* the gas-phase ligand exchange Ti(C2H5)Cl3 + Zn(C2H5)2 → Ti(C2H5)2Cl2 + Zn(C2H5)Cl: r2SCAN-D4//ωB97X-D3(BJ) (remark: not checked against measurements; the saddle lies below the separated products; a lower saddle may exist) enthalpy of activation at 298 K (singlet pathway, from separated reactants) -2.7 kJ/mol
* the gas-phase protolysis GeCl4 + CH3C(O)OH → GeCl3OC(CH3)(O) + HCl: CCSD(T)//ωB97X-D3(BJ) (remark: the same calculation in ωB97M-V missed its lab check on activation energies; its basis overbinds saddles with such heavy atoms, so the barrier is probably too low) enthalpy of activation at 298 K (singlet pathway, from separated reactants) 66.6 kJ/mol
* Sc(N(CH3)2)3 + SiH4 → Sc(N(CH3)2)2(SiH3) + HN(CH3)2 (silylation, gas phase): ωB97M-V//ωB97X-D3(BJ) (remark: not checked against measurements; the saddle lies below the separated products) enthalpy of activation at 298 K (singlet pathway, from separated reactants) 51.1 kJ/mol
* reaction VOCl3 + CH3CH(CH3)OH → VO(CH3CH(CH3)O)Cl2 + HCl in the gas phase: ωB97M-V//ωB97X-D3(BJ) (remark: this method missed its lab check on activation energies) enthalpy of activation at 298 K (singlet pathway, from separated reactants) 28.1 kJ/mol
* the gas-phase ligand exchange GeH2(CH3)2 + Al(CH3)3 → GeH(CH3)3 + AlH(CH3)2: PBE0-D3(BJ)//ωB97X-D3(BJ) (remark: not checked against measurements) enthalpy of activation at 298 K (singlet pathway, from separated reactants) 80.6 kJ/mol
* formation of RhH(CH3O)Cl(PF3) from RhCl(PF3) and CH3OH by gas-phase oxidative addition: PW6B95-D3(BJ)//ωB97X-D3(BJ) (remark: the same calculation in ωB97M-V missed its lab check on activation energies) enthalpic barrier at 298 K from infinitely separated reactants along the triplet reaction path 119.0 kJ/mol
* gas-phase protolysis NbCp(CO)4 + HI → NbI(CO)4 + CpH: PBE0-D3(BJ)//ωB97X-D3(BJ) (remark: the same calculation in ωB97M-V missed its lab check on activation energies) enthalpy of activation at 298 K (singlet pathway, from separated reactants) 107.9 kJ/mol
* the gas-phase protolysis InH2(CH3) + H2 → InH3 + CH4: ωB97M-V//ωB97X-D3(BJ) (remark: this method missed its lab check on activation energies) enthalpy of activation at 298 K (singlet pathway, from separated reactants) 143.9 kJ/mol